Simulation summary

formula & space group & system & method & CBM effective mass [m0] \\
\hline
monoclinic ordered ZnSe$_{0.5}$Te$_{0.5}$ & No. 6 & biaxially strained by -2.25% in the (001) plane & GGA-PBEsol & 0.09 \\
KBiTi2O6 & P4/mmm & at 2.5 GPa & r²SCAN & 0.74 \\
trigonal ordered MoS$_{1.5}$Te$_{0.5}$ & No. 156 & biaxially strained by -4.5% in the (0001) plane & LDA+SOC & 0.49 \\
rhombohedral Lu$_2$Te$_3$ & No. 167 & - & r²SCAN & 0.50 \\
monoclinic ordered ZnGa$_{0.5}$Al$_{1.5}$O$_4$ & No. 8 & - & GGA-PBEsol & 0.29 \\
rhombohedral AgYF$_2$I$_2$ & No. 160 & - & PBE+rVV10L & 0.49 \\
Sr2TiSnO6 & Amm2 & - & GGA-PBE & 0.47 \\
scheelite-type HfGeO$_4$ & - & biaxially strained by +3% in the (001) plane & rev-vdW-DF2 & 0.76 \\